DFT results

* Be2Se2Te3Zn3 in Cm: DFT-PBE electron effective mass 0.13 m_e
* Ge5Si in P3m1, (11-20) facet, 4.0 Å thick hydrogen-passivated film: DFT-PBE ionization potential 4.97 eV
* BaSi (barium monosilicide) in Cmcm, (001) facet, 10.2 Å thick layer: PET-OMat-S (machine-learned potential) surface energy 0.48 J/m2
* wurtzite gallium(III) arsenide, (11-20) facet, 12.0 Å thick layer: HSE06@PBE computed smallest direct gap 1.797 eV [experiment: bulk GaAs (zincblende, F-43m): band gap = 1.43 eV]
* rhombohedral copper scandium oxide, neutral H_i, supercell of 28 atoms: DFT-HSE06 computed gap between filled and empty levels 1.477 eV, net spin moment of the cell 1 μB, largest spin moment on one atom 0.217 μB
* Ge4Si3Sn in P-43m: revPBE (remark: doubtful: it includes the strain energy of another functional's geometry) energy of mixing from SiGe and SnGe in the F-43m structure 40.22 meV/atom
* AlGaInP3 in P3m1: PBE0@PBE computed smallest direct gap 2.459 eV
* GeMgMn in P4/nmm, (001) facet, 12.9 Å thick layer: DFT-PBE magnetic moment 0.67 μB/atom